crystal	system	theory	remark	log10 of the forward rate per vacant site (s⁻¹) from the gas at a reactant partial pressure of 1 Torr and 250 °C	log10 of the forward rate per vacant site (s⁻¹) from the gas at a reactant partial pressure of 1 Torr and 600 °C	log10(k/s⁻¹) for barrier crossing from the adsorbed state at 25 °C	log10(k/s⁻¹) for barrier crossing from the adsorbed state at 250 °C	log10(k/s⁻¹) for barrier crossing from the adsorbed state at 600 °C
α-quartz SiO<sub>2</sub>(10-10) surface with 7.6 vicinal Si-OH groups per nm²	etch step (*O)2SiF2 + HF(g) → (*O)SiF3 + *OH (HF breaking the Si-O back bond, with a neighbouring group of the surface as the proton's relay; once the site has reacted with 1 HF), A<sub>cell</sub> = 1.31 nm²	transition-state theory on rev-vdW-DF2//r2SCAN+rVV10	r2SCAN+rVV10 missed its lab check on barriers	-4.0	-1.7	-9.6	-0.4	4.4